## ThOPo in P4/nmm, atomically thin sheet, 1 layer thick
HISS results
CBM effective mass: 0.23 m0

## (0001)-oriented Pt3Sn surface in P63/mmc, 4.6 Å thick film
PBEsol results
surface energy: 1.31 J/m²

## (110)-oriented GdPd2In surface in Fm-3m, 4.8 Å thick film
r2SCAN results
workfunction: 3.10 eV

## Ca3Mg2In2, (001) film, about 10 Å thick (on the ordered crystal's own axes), with Ba for the outermost Ca
r2SCAN results
workfunction: 2.08 eV

## RhPCl2 in P3m1, atomically thin sheet, 1 layer thick
HISS results
calculated lowest direct band-gap energy E_dir: 4.307 eV

## PdAu6Cu in P4/mmm, neutral V_Au (next to 8 Au and 4 Pd), supercell of 32 atoms
HSEsol results
D(E) averaged from about 0.4 eV below to about 0.4 eV above E_F: 0.253 states/eV per atom

## AcZnPO in R-3m, neutral H_i, supercell size: 32 atoms, reference: pure elements
MACE-MPA-0 (machine-learned potential) results
formation energy: 1.10 eV

## β-TaNO, La_Ta, 1 out of 8
HSE06 results
cell parameter a: 5.190 Å
b lattice parameter: 4.974 Å
length of lattice vector c: 5.391 Å
mean distance between the dopant and its 7 nearest neighbours: 2.503 Å
lattice volume change on a per-atom basis: 8.934 %

## LiAgAl2S4 in I-4
r2SCAN results
CBM effective mass: 0.30 m0

## VH4O2Cl2 in C2/m
DD-r2SCANH results
remark: not the ground state
net magnetization: 0.33 Bohr magnetons per atom

## GaAl4NAs4 in Cm
r2SCAN results
cell parameter a: 12.71 Å
b lattice parameter: 3.826 Å
length of lattice vector c: 9.399 Å

## Li2SO4 in Cmcm, neutral Li-on-S antisite, 42-atom cell
HISS results
calculated widest band gap in the vicinity of the Fermi level: 3.237 eV
calculated occupied-unoccupied gap: 2.980 eV
total spin magnetic moment of the cell: 5 μB
maximum atom-resolved spin moment: 1.312 μB

## TiAuCuIn in F-43m
MACE-MPA-0 (machine-learned potential) results
softest optical mode frequency at q = 0 (negative if unstable): 91.57 cm⁻¹

## GeS2 in Fdd2, Cd_Ge (site 1 of 2), 1 out of 12
HSE06 results
calculated widest band gap in the vicinity of the Fermi level: 2.909 eV
calculated occupied-unoccupied gap: 2.909 eV
experimental value: undoped GeS2 (amorphous): optical gap 3.2 eV (298 K, approximate)

## CaIr2In7 in I4/mmm, (100) surface, 9.1 Å film
r2SCAN+SOC results
workfunction: 4.09 eV

## Cd4SnGe3As8 in I-4m2
PBEsol results
cell volume per atom: 25.9 Å³/atom

## V3Co in Pm-3n, Mn_V, 1 out of 24
GAM results
D(E) averaged from about 0.4 eV below to about 0.4 eV above E_F: 1.113 states/eV per atom
spin polarisation in the vicinity of the Fermi level: 3.98 %
total spin magnetic moment of the cell: 2.698 μB
maximum atom-resolved spin moment: 2.438 μB

## BaMg6Ag2 in P4/mmm
r2SCAN results
E_f: -0.12 eV/atom

## Zr3IrRh2Zn3 in P-62m
PET-OMAD-S (machine-learned potential) results
cell volume per atom: 16.3 Å³/atom

## SnSe, (110) film, about 8 Å thick, with S for the outermost Se
AM05 results
ionization energy: 4.42 eV

## W2PtPd3 in Pmm2, (110) surface, 9.0 Å film
r2SCAN+SOC results
remark: doubtful: it includes the strain energy of another functional's geometry
surface energy: 2.12 J/m²

## NaTmS2O8 in P21/m
HISS results
calculated energy band gap: 5.82 eV

## CsRbSb2S4 in C2
HSE06 results
E_f: -0.80 eV/atom

## A15 V3Ir in Pm-3n, Co substituting for Ir, 1 in 8
r2SCAN results
D(E) averaged from about 0.4 eV below to about 0.4 eV above E_F: 0.764 states/eV per atom

## K2NaScF6, (100) thin film, around 12 angstroms thick, outermost fluorine swapped out for hydrogen
HISS results
calculated lowest direct band-gap energy E_dir: 4.719 eV

## FeCu4S4 in I-42m, neutral Cu_S, supercell size: 36 atoms, reference: pure elements
PBEsol results
formation energy: 3.12 eV

## ZrSb in Cmcm, neutral V_Sb (9-fold site), 36-atom simulation cell, Sb-rich chemical potentials
PET-OMat-S (machine-learned potential) results
formation energy: 2.86 eV

## (111)-oriented AuCu3-type TmPt3 surface, 4.7 Å thick film
PBEsol results
mean nearest-neighbour distance: 2.750 Å
slab thickness d between the centres of the outermost atoms: 2.980 Å
minimum distance between any two atoms: 2.703 Å

## Zr3MoSi2 in Pmc21, neutral Si vacancy (9-fold site), 24-atom cell, from the pure elements
r2SCAN results
formation energy: 3.26 eV

## CoPd2Ni5 in Immm, (001) surface, 15.0 Å film
PBEsol results
D(E) averaged from about 0.2 eV below to about 0.2 eV above E_F: 1.408 states/eV per atom
spin polarisation in the vicinity of the Fermi level: -70.51 %
maximum atom-resolved spin moment: 1.726 μB

## Y6As2Sb3Bi in P-1
HSE06 results
D(E) averaged from about 0.4 eV below to about 0.4 eV above E_F: 0.094 states/eV per atom

## ZnP2O4H4 in Pmma, S_O (2-fold site), 1 out of 16
rVV10 results
remark: doubtful: the cell isn't fully relaxed
substitutional energy: 2.88 eV